Simulation summary

With HISS, we obtain for RuSn2 in No. 140 (biaxial ε∥ = -2%, (110) plane) a density of states within about 0.2 eV of the Fermi energy of 0.422 states/eV per atom, an energy difference ΔE with respect to the unstrained lattice of 14.69 meV per atom and an average in-plane stress (tensile positive) of -6.325 GPa.